DFT results

## reaction SiH3Cl* → SiH3* + Cl* on Ru/Si-terminated CsCl-type RuSi(110) precovered with 7.2 Cl per nm², supercell area of 0.97 nm²
r2SCAN+rVV10//rev-vdW-DF2 results
remark: not checked against measurements; the layer rearranges into a higher form than its reference, and a lower one may exist
ΔEr (each adsorbed species calculated separately): 0.38 eV